First-principles data

Task: estimate the r²SCAN+D3(BJ) result for HfSnSSe3 [P3m1, No. 156] (ε_biax = -1% in the (0001) plane).
Answer: volume 24.5 Å³/atom